First-principles data

When InAl2As3 in Imm2, #44 ((001) biaxial strain, ε = -3.6%) is calculated with DFT-PBEsol, the volume is 24 Å³ per atom.
We ran HISS on BaCa3ZnAg in Imm2 and found that its volume is 35 Å³ per atom.
When RhGaS in Pmn2_1, #31 (uniaxially strained by -2% along [010]) is calculated with HISS, the volume is 16 Å³ per atom.
We ran DFT-r2SCAN on CsK3Au2Bi2 in Pm, #6 and found that its volume is 38 Å³ per atom.